Computed values

Calculations on Pt adatom on a freestanding 2H-MoS2 monolayer with r2SCAN+rVV10 (remark: such values missed their lab check) yield a donor level (+/0) above E_v of -0.17 eV, a donor level (+/0) below E_c of 1.94 eV, a position of the +1/0 defect transition level relative to E_vac of -6.33 eV, an acceptor level (0/−) above E_v of 2.13 eV, an acceptor level (0/−) below E_c of -0.36 eV and a position of the 0/-1 defect transition level relative to E_vac of -4.03 eV.

Calculations on the reaction Ni(tmeda)* → Ni* + tmeda* on Ni-terminated δ-Ni2Si(100) (axes b < a < c) (tmeda: tetramethylethylenediamine) with harmonic transition-state theory on RPBE//rev-vdW-DF2 yield a log10 of the forward rate coefficient in s⁻¹ at 200 °C of 7.6, a log10 of the forward rate coefficient in s⁻¹ at 300 °C of 8.7, a log10 of the forward rate coefficient in s⁻¹ at 400 °C of 9.4 and a log10 of the backward rate constant in site⁻¹ s⁻¹ at 300 °C and unit coverages of 9.1.

With PBE0-D3(BJ)//ωB97X-D3(BJ), we obtain for the gas-phase dissociation SiCpF3 → SiF3 + Cp (remark: not checked against measurements) a bond cleavage energy at 0 K of 3.35 eV.

With HSE06 on r2SCAN geometries, we obtain for an interstitial Cu atom in borosilicate glass with a B:Si ratio of 4:15 (charge state 0, averaged over the lowest-energy site in each cell) (remark: not checked against measurements; the glass is a bond-switching model) an insertion energy relative to an isolated Cu atom of 0.15 eV.